Formula & Symmetry & Method & D(E) averaged from about 0.4 eV below to about 0.4 eV above EF [states/eV per atom] & Isotropic shear modulus μ (Hill approximation) [GPa] & Hill Young's modulus EH [GPa] & Alloy formation energy referenced to the Fm-3m phases of strontium and calcium [meV atom⁻¹] & Poisson's ratio (Hill) & Longitudinal sound speed in the polycrystalline material [km/s] \\
\hline
Ca3Sr & Pm-3m & DFT (LDA) & 1.124 & 7.81 & 21.01 & 8.571 & 0.344 & 3.894 \\